First-principles data

| Crystal | Space group | Functional | Reflectance (λ = 450 nm) [%] | Reflectance (λ = 550 nm) [%] | Reflectance (λ = 633 nm) [%] | Reflectance (λ = 650 nm) [%] |
|---|---|---|---|---|---|---|
| PdAgZn4 intermetallic | #216 | DFT (r2SCAN) | 59 | 58 | 55 | 55 |
| ordered Hf0.5Ti2.5Zn2 | #123 | DFT (r2SCAN) | 54 | 53 | 58 | 58 |
| Ga2SnBi | P21/m | r2SCAN+rVV10 | 79 | 84 | 87 | 87 |
| calcium bismuth nitride Ca7Bi3N2 | #65 | r2SCAN+rVV10 | 35 | 28 | 24 | 24 |
| FeB-type HfSi | Pnma | DFT (r2SCAN) | 43 | 49 | 53 | 54 |
| AgAu2Cd4 intermetallic | #166 | DFT (r2SCAN) | 57 | 75 | 87 | 88 |
| Ta6Mo5Zn | Immm | DFT (r2SCAN) | 53 | 57 | 60 | 60 |
| VRuB | P-62m | DFT (r2SCAN) | 60 | 59 | 55 | 55 |
| Y3Ni7Cu2 intermetallic | #166 | DFT (r2SCAN) | 56 | 58 | 62 | 64 |
| Sr3Rh4Pb13 intermetallic | #223 | DFT (r2SCAN) | 54 | 57 | 62 | 63 |
| Sc4AsTeSe2 | #10 | DFT (r2SCAN) | 26 | 24 | 24 | 25 |
| lanthanum rhodium oxide LaRh4O8 | #166 | DFT (r2SCAN) | 30 | 24 | 21 | 20 |
| bismuth scandium selenide BiSc6Se5 | #12 | DFT (r2SCAN) | 31 | 24 | 23 | 25 |
| zirconium titanium antimonide ZrTi6Sb6 | #191 | DFT (r2SCAN) | 47 | 50 | 50 | 50 |
| La2Pt3Zn5 intermetallic | #72 | DFT (r2SCAN) | 49 | 57 | 62 | 62 |
| yttrium scandium tin boride YSc2SnB | #123 | DFT (r2SCAN) | 49 | 47 | 46 | 46 |
| strontium platinum zinc phosphide Sr2Pt7ZnP3 | #119 | DFT (r2SCAN) | 48 | 53 | 55 | 56 |
| HfPdSn | P63mc | DFT (r2SCAN) | 46 | 49 | 51 | 52 |
| Co3PdAl4 intermetallic | #123 | DFT (r2SCAN) | 37 | 44 | 45 | 46 |
| BaGa2Sn6 intermetallic | #123 | DFT (r2SCAN) | 76 | 77 | 76 | 76 |
| Hf3ZrN4 | P63/mmc | DFT (r2SCAN) | 66 | 72 | 76 | 76 |
| LaYNb intermetallic | #129 | DFT (r2SCAN) | 57 | 58 | 60 | 60 |
| MgZrPd6 intermetallic | #123 | DFT (r2SCAN) | 59 | 62 | 58 | 57 |
| Ca2CuZn5 intermetallic | #63 | DFT (r2SCAN) | 71 | 74 | 77 | 77 |